| Compound | Symmetry | Functional | Remark | Result | experiment |
|---|---|---|---|---|---|
| tetragonal SrMgAg$_{5}$ | I-4m2 | PET-MAD-S 1.6 (machine-learned potential) | - | Voigt–Reuss–Hill shear modulus 24.61 GPa; E$_{VRH}$ 64.93 GPa; elastic modulus C$_{11}$ 94.32 GPa; elastic modulus C$_{12}$ 53.85 GPa; elastic modulus C$_{13}$ 32.41 GPa; elastic modulus C$_{33}$ 112.8 GPa | - |
| Y₂InGaAl₃Sb₇ | No. 8 | PET-OMat-S+D3(BJ) (machine-learned potential) | - | Voigt–Reuss–Hill shear modulus 15.14 GPa; E$_{VRH}$ 40.34 GPa; Poisson's ratio (Hill) 0.332; longitudinal wave velocity of the polycrystalline aggregate 3.379 km/s; aggregate shear-wave velocity V$_{S}$ 1.694 km/s; Debye temperature (elastic) 183.9 K | - |
| Ag5Al6 | Immm | MACE-MPA-0 (machine-learned potential) | doubtful: it relaxed to a cell whose proportions differ from the given one's by over 8% | Voigt–Reuss–Hill shear modulus 14.97 GPa; E$_{VRH}$ 42.12 GPa; Poisson's ratio (Hill) 0.407; longitudinal wave velocity of the polycrystalline aggregate 3.965 km/s; aggregate shear-wave velocity V$_{S}$ 1.568 km/s; Debye temperature (elastic) 204.2 K | - |
| rhombohedral BaCu$_{2}$Al | R-3m | SevenNet-l3i5 (machine-learned potential) | - | Voigt–Reuss–Hill shear modulus 18.47 GPa; E$_{VRH}$ 49.37 GPa; elastic modulus C$_{11}$ 106.6 GPa; elastic modulus C$_{12}$ 48.24 GPa; elastic modulus C$_{13}$ 25.03 GPa; elastic modulus C$_{33}$ 65.72 GPa | - |
| tetragonal MnPt$_{7}$ | I4/mmm | MACE-MPA-0 (machine-learned potential) | - | Voigt–Reuss–Hill shear modulus 73.93 GPa; E$_{VRH}$ 201.5 GPa; elastic modulus C$_{11}$ 313.8 GPa; elastic modulus C$_{12}$ 217.3 GPa; elastic modulus C$_{13}$ 206.6 GPa; elastic modulus C$_{33}$ 312.1 GPa | - |
| trigonal Ru$_{3}$AgCu$_{2}$ | P3m1 | MACE-MPA-0 (machine-learned potential) | - | Voigt–Reuss–Hill shear modulus 76.99 GPa; E$_{VRH}$ 202.0 GPa; elastic modulus C$_{11}$ 339.7 GPa; elastic modulus C$_{12}$ 141.5 GPa; elastic modulus C$_{13}$ 100.9 GPa; elastic modulus C$_{33}$ 268.1 GPa | - |
| hexagonal CdCu$_{6}$In | P-6m2 | PET-OMat-S (machine-learned potential) | - | Voigt–Reuss–Hill shear modulus 13.08 GPa; E$_{VRH}$ 37.72 GPa; elastic modulus C$_{11}$ 120.8 GPa; elastic modulus C$_{12}$ 117.2 GPa; elastic modulus C$_{13}$ 75.95 GPa; elastic modulus C$_{33}$ 190.4 GPa | - |
| MgCdZn3Se5 | Imm2 | PET-MAD-S 1.6 (machine-learned potential) | - | Voigt–Reuss–Hill shear modulus 23.38 GPa; E$_{VRH}$ 61.45 GPa; Poisson's ratio (Hill) 0.314; longitudinal wave velocity of the polycrystalline aggregate 4.189 km/s; aggregate shear-wave velocity V$_{S}$ 2.180 km/s; Debye temperature (elastic) 249.9 K | - |
| Cu2HgSiSeTe3 | Cc | PET-MAD-S 1.6 (machine-learned potential) | - | Voigt–Reuss–Hill shear modulus 15.34 GPa; E$_{VRH}$ 41.64 GPa; highest Gamma-point phonon wavenumber of the calculated cell 340.1 1/cm; total energy with respect to the Cm configuration with 67% unlike-atom pairs 91.60 meV atom⁻¹; Poisson's ratio (Hill) 0.357; longitudinal wave velocity of the polycrystalline aggregate 3.312 km/s | - |
| tetragonal ScCu$_{2}$O$_{4}$ | I4$_{1}$/a | SevenNet-l3i5 (machine-learned potential) | - | Voigt–Reuss–Hill shear modulus 48.72 GPa; E$_{VRH}$ 133.8 GPa; elastic modulus C$_{11}$ 248.6 GPa; elastic modulus C$_{12}$ 130.6 GPa; elastic modulus C$_{13}$ 124.0 GPa; elastic modulus C$_{33}$ 336.1 GPa | - |
| 9R-zinc sulfide | R3m | SOGGA | - | Voigt–Reuss–Hill shear modulus 33.43 GPa; E$_{VRH}$ 88.14 GPa; elastic modulus C$_{11}$ 128.5 GPa; elastic modulus C$_{12}$ 62.47 GPa; elastic modulus C$_{13}$ 49.12 GPa | ZnS (phase not stated): Young's modulus = 74.5 GPa; ZnS (sphalerite, F-43m): shear modulus = 32.3 GPa (isotropic polycrystal average) |
| orthorhombic uranium diantimonide | Pnma | MACE-MPA-0 (machine-learned potential) | - | Voigt–Reuss–Hill shear modulus 32.69 GPa; E$_{VRH}$ 85.53 GPa; Poisson's ratio (Hill) 0.308; longitudinal wave velocity of the polycrystalline aggregate 3.454 km/s; aggregate shear-wave velocity V$_{S}$ 1.818 km/s; Debye temperature (elastic) 201.9 K | - |